Computed values

Crystal  Symmetry  Method  Result
CuFe2O2F4  P42/mnm  r²SCAN+rVV10  maximum local magnetic moment 3.83 μ_B; saturation magnetisation μ_0M_s 0.00 T; lowest energy among non-FM spin configurations, referenced to FM -33 meV per magnetic atom
SrEuCl<sub>2</sub>F<sub>2</sub>  No. 99  r²SCAN  mean atomic volume 19.6 Å3/atom